Sn₄S₅SeTe₂ (space group #6), substitutional Sb on the S site (Sb(S)) (site 3 of 5), 1 of 10 replaced by HISS -> density of states within about 0.4 eV of the Fermi level 0.151 states/eV per atom